1. Fe1 Ga3 in P42/mnm, Fe-site Bi (Bi_{Fe}), 1 in 8: r2SCAN+rVV10 substitution energy 4.63 eV
2. Bi1 Cu1 Sr1 in R3m, Cu-site Ag (Ag_{Cu}) (7-fold site), 1 in 8: PET-OMat-S (machine-learned potential) substitution energy -0.18 eV
3. Al8 Mo3 in C2/m, Al-site Au (Au_{Al}) (site 4 of 4), 1 in 24: WC (remark: doubtful: it includes the strain energy of another functional's geometry) substitution energy 1.39 eV
4. P3 Pd4 Sr2 Zn1 in P-4m2, Pd-site Cu (Cu_{Pd}) (site 1 of 3), 1 in 16: MACE-MPA-0 (machine-learned potential) substitution energy 0.53 eV
5. Al1 N2 Y1 in P-4m2, Al-site Ge (Ge_{Al}), 1 in 8: GGA-PBEsol substitution energy 2.85 eV
6. As1 Ga4 N2 P1 in Pm, Ga-site Zn (Zn_{Ga}) (site 1 of 4), 1 in 16: LDA (remark: doubtful: it includes the strain energy of another functional's geometry) substitution energy 0.17 eV
7. InAl4AsSb4 in R3m, Sn substituting for In, 1 in 4: HSE substitution energy 1.07 eV
8. Ag1 Ge2 Hf1 in P4/nmm, Ge-site Si (Si_{Ge}) (next to 4 Ge and 4 Hf), 1 in 16: MACE-MPA-0 (machine-learned potential) substitution energy 0.04 eV
9. BiAs2S4 in P1, Ge substituting for As (site 4 of 4), 1 in 8: MS-PBEl (remark: doubtful: it includes the strain energy of another functional's geometry) substitution energy 0.61 eV
10. monoclinic ZrO2, O-site Ge (Ge_{O}) (3-fold site), 1 in 16: r2SCAN+D3(BJ) substitution energy 9.92 eV
11. P2 S4 Zr5 in R-3m, P-site C (C_{P}), 1 in 6: r²SCAN (remark: doubtful: it includes the strain energy of another functional's geometry) substitution energy 1.11 eV
12. InGa5Se2S4 in Cm, Cl substituting for Se (site 2 of 2), 1 in 6: PET-MAD-S 1.6+D3(BJ) (machine-learned potential) substitution energy 0.30 eV
13. alpha-PbO2, Pb-site Ge (Ge_{Pb}), 1 in 8: PET-OMat-S (machine-learned potential) substitution energy -1.64 eV
14. GeCu2O4 in C2/c, Sn substituting for Ge, 1 in 4: PET-OMat-S (machine-learned potential) substitution energy 0.64 eV
15. Al3 Fe1 Si2 Y3 in P-62m, Si-site Ni (Ni_{Si}), 1 in 6: HSE substitution energy 1.46 eV
16. Ca2 In1 Ir1 N1 in P4/mmm, N-site C (C_{N}), 1 in 6: r²SCAN substitution energy 0.79 eV